According to r2SCAN, Pb4GeSe5 [#79] has a ΔE_f of -0.56 eV per atom.
At the HSE06 level, Hg2Zn2SeTe3 [P3m1] (remark: doubtful: it includes the strain energy of another functional's geometry) shows a ΔE_f of -0.43 eV per atom.
According to HSE06, In4GaAs3Sb2 [Cm] (remark: doubtful: it includes the strain energy of another functional's geometry) has a ΔE_f of -0.29 eV per atom.
At the r²SCAN-L level, Hf6GaSb2 [P-62m] (remark: doubtful: it includes the strain energy of another functional's geometry) shows a ΔE_f of -0.49 eV per atom.
According to PBEsol, Zn4Te3S [#215] has a ΔE_f of -0.46 eV per atom.
At the HSE06 level, Pd2Pt2SiGe [#74] shows a ΔE_f of -0.73 eV per atom.
According to rev-vdW-DF2, Mo4Ni3 [#191] (remark: doubtful: it includes the strain energy of another functional's geometry) has a ΔE_f of 0.01 eV per atom.
According to HSE06, Hf2Ag7Au [#38] has a ΔE_f of 0.04 eV per atom.
At the SevenNet-l3i5+D3(BJ) (machine-learned potential) level, BaOsF6 [R-3] shows a ΔE_f of -2.64 eV per atom.
According to WC, SrMgAg2In2 [P-3m1] (remark: doubtful: it includes the strain energy of another functional's geometry) has a ΔE_f of -0.31 eV per atom.
According to r²SCAN+SOC, La5Zn4Al [P4/mmm] has a ΔE_f of -0.34 eV per atom.
At the PET-OMAD-S (machine-learned potential) level, CaV2Ga4 [I4/mmm] shows a ΔE_f of -0.36 eV per atom.